At the ωB97M-V/SMD//B3LYP-D4 level, HF₂⁻-induced Si–H bond rupture in SiH(SiH₃)₂-H (a molecular model of silicon) in aqueous media (1 extra explicit H2O, 1 M etchant, associative mechanism) (remark: this method missed its lab check; rough, as its top isn't a saddle; with so few waters the barrier may be far off) shows a log₁₀(k_TST/s⁻¹) per bond (25 °C, [etchant] = 1 M) of -1.3 and a log k2 (Eyring, per bond, k2 in M⁻¹ s⁻¹, 25 °C, infinite dilution) of -1.3.
According to LC-ωPBE-D3(BJ)/SMD//B3LYP-D4, Si-O bond breaking by H₃PO₄(aq) in SiGe modeled as a SiH₂(GeH₃)-OH cluster (3 extra explicit H2O, [etchant] = 1 M, direct route, no adduct) (remark: this method missed its lab check; the change with temperature is unreliable) has a log₁₀(k_TST/s⁻¹) per bond (80 °C, [etchant] = 1 M) of 1.8 and a log₁₀(k_TST/s⁻¹) per bond (160 °C, [etchant] = 1 M) of 2.0.
According to ωB97M-V/C-PCM//B3LYP-D4, the aqueous cleavage of the Si-O bond of Si(CH=CH2)(CH3)2-OSiH3 (a cluster model of a silylated oxide or low-k film) by acid hydrolysis with H3O⁺ (3 extra explicit H2O, [etchant] = 1 M, direct route, no adduct) (remark: this method missed its lab check; the change with temperature is unreliable; probably too high, as the hydronium must stay beside the bond) has a log₁₀(k_TST/s⁻¹) per bond (80 °C, [etchant] = 1 M) of -3.2 and a log₁₀(k_TST/s⁻¹) per bond (160 °C, [etchant] = 1 M) of -1.6.
According to ωB97M-V/C-PCM//B3LYP-D4, acidic Ti–O hydrolysis (cluster: Ti(OH)₃-OTi(OH)₃, model for: TiO₂, etchant: aq. H₃O⁺) (no further explicit waters, etchant at 1 mol/L, hydrolysis) (remark: this method missed its lab check; the change with temperature is unreliable; the metal has fewer neighbors than in many solids, so may react far more easily than its film; the metal may hold too few waters; with so few waters the barrier may be far off; ωB97M-V's barriers on metals are below measured ones; forms with a further bridge, which can be much lower, were left out) has a log₁₀(k_TST/s⁻¹) per bond (80 °C, [etchant] = 1 M) of 2.6 and a log₁₀(k_TST/s⁻¹) per bond (160 °C, [etchant] = 1 M) of 4.4.
At the ωB97M-V/C-PCM//B3LYP-D4 level, the reaction of H₃PO₄ with the zirconium silicate model compound ZrF₃-OSi(OH)₃ to break the Zr–O bond under aqueous conditions (explicit solvation by 3 further H2O, 1 mol dm⁻³ etchant, mechanism in which the metal first coordinates the new ligand) (remark: this method missed its lab check; the change with temperature is unreliable; the metal has fewer neighbors than in many solids, so may react far more easily than its film; the metal may hold too few waters; ωB97M-V's barriers on metals are below measured ones; forms with a further bridge, which can be much lower, were left out) shows a log₁₀(k_TST/s⁻¹) per bond (80 °C, [etchant] = 1 M) of 7.8 and a log₁₀(k_TST/s⁻¹) per bond (160 °C, [etchant] = 1 M) of 8.8.
According to LC-ωPBE-D3(BJ)/SMD//B3LYP-D4, the aqueous cleavage of the Si-O bond of Si(NH2)2(OH)-OSiH3 (a cluster model of silicon oxynitride) by water (helped by NH3) (3 further explicit waters, etchant at 1 mol/L, associative path) (remark: this method missed its lab check; the change with temperature is unreliable; probably overstates the barrier, as another protonated group would leave first) has a log₁₀(k_TST/s⁻¹) per bond (80 °C, [etchant] = 1 M) of 1.1.
At the ωB97M-V/SMD//B3LYP-D4 level, the bond-cleaving attack of F⁻ in water on the Sn–N bond of Sn(OH)₃-NHSn(OH)₃ (a model cluster for an oxidized Sn nitride surface) (explicit solvation by 3 further H2O, 1 mol dm⁻³ etchant, mechanism in which the metal first coordinates the new ligand) (remark: this method missed its lab check; the metal has fewer neighbors than in many solids, so may react far more easily than its film; the metal may hold too few waters; ωB97M-V's barriers on metals are below measured ones; forms with a further bridge, which can be much lower, were left out) shows a log₁₀(k_TST/s⁻¹) per bond (25 °C, [etchant] = 1 M) of 1.3.
According to r2SCAN-D4/SMD//B3LYP-D4, Si–O bond cleavage in Si(OH)₂F-OSi(OH)₃ (a cluster model of SiO₂) by F⁻ in aqueous solution (1 extra explicit H2O, 1 M etchant, associative mechanism) (remark: this method missed its lab check; the change with temperature is unreliable; with so few waters the barrier may be far off) has a log₁₀(k_TST/s⁻¹) per bond (80 °C, [etchant] = 1 M) of 3.7.
According to LC-ωPBE-D3(BJ)/SMD//B3LYP-D4, the reaction of HF₂⁻ with Si(CH₂SiH₃)(OH)₂-OSiH₃ in water that breaks the Si-O bond (cluster model of a low-k film or silane monolayer) (1 M etchant, 3 more waters treated explicitly, associative channel) (remark: this method missed its lab check; the change with temperature is unreliable) has a log₁₀(k_TST/s⁻¹) per bond (80 °C, [etchant] = 1 M) of 1.8.
At the DLPNO-CCSD(T)/CBS//B3LYP-D4 plus ωB97M-V/SMD solvation level, the aqueous oxidation of the Si-C bond of Si(OH)F2-CH3 (a cluster model of a low-k organosilicate) by H2O2 with F⁻ (3 further explicit waters, etchant at 1 mol/L, its parts already together, multistep oxidation) (remark: this method missed its lab check; the change with temperature is unreliable) shows a log10 of the per-bond transition state theory rate in s⁻¹ at 80 °C with 1 M preformed etchant complex of -6.5.
At the r2SCAN-D4/SMD//B3LYP-D4 level, the Ge-Ge bond-breaking attack of OH⁻(aq) on the Ge(GeH₃)(OH)F-GeH₃ cluster model of germanium (1 M etchant, 3 more waters treated explicitly, associative channel) (remark: this method missed its lab check; the change with temperature is unreliable; ωB97M-V's barriers for Ge and SiGe are far above those from measured etch rates) shows a log₁₀(k_TST/s⁻¹) per bond (80 °C, [etchant] = 1 M) of 3.5.
According to PBE0-D3(BJ)/SMD//B3LYP-D4, Si–Si bond oxidation in SiH(SiH₃)F-SiH₃ (Si cluster model) by aqueous ClO⁻ (stepwise oxidative pathway, 1 M etchant, 3 added explicit waters) (remark: this method missed its lab check; the change with temperature is unreliable; only the oxidant's O transfer was searched, and its Cl transfer may be much faster) has a log₁₀(k_TST/s⁻¹) per bond (80 °C, [etchant] = 1 M) of 5.7.
At the r2SCAN-D4/SMD//B3LYP-D4 level, the aqueous Si(OSiH₃)(OH)₂-OSiH₃ + OH⁻ reaction (Si–O cleavage, SiO₂ cluster model) (1 M etchant, 6 more waters treated explicitly, associative channel) (remark: this method missed its lab check; the change with temperature is unreliable) shows a log₁₀(k_TST/s⁻¹) per bond (80 °C, [etchant] = 1 M) of 2.7.
According to LC-ωPBE-D3(BJ)/SMD//B3LYP-D4, OH⁻ attack on SiH₂(OH)-H in water leading to Si–H cleavage (1 M etchant, 3 more waters treated explicitly, associative channel) (remark: this method missed its lab check; the change with temperature is unreliable) has a log₁₀(k_TST/s⁻¹) per bond (80 °C, [etchant] = 1 M) of 3.8.
According to PBE0-D3(BJ)/SMD//B3LYP-D4, Si-O bond breaking by HF(aq) in SiO₂ modeled as a Si(OH)₂F-OSi(OH)₃ cluster (1 M etchant, 2 more waters treated explicitly, associative channel) (remark: this method missed its lab check; the change with temperature is unreliable) has a log₁₀(k_TST/s⁻¹) per bond (80 °C, [etchant] = 1 M) of 5.0.
At the r2SCAN-D4/SMD//B3LYP-D4 level, Ti-O bond breaking by HCl(aq) in TiO₂ modeled as a Ti(OH)F₂-OTi(OH)₃ cluster (1 M pre-complexed etchant, +3 explicit H2O, new metal-ligand bond forms first) (remark: this method missed its lab check; the change with temperature is unreliable; the vibrations don't confirm a saddle; the metal has fewer neighbors than in many solids, so may react far more easily than its film; the metal may hold too few waters; ωB97M-V's barriers on metals are below measured ones; forms with a further bridge, which can be much lower, were left out) shows a log10 of the per-bond transition state theory rate in s⁻¹ at 80 °C with 1 M preformed etchant complex of 4.8.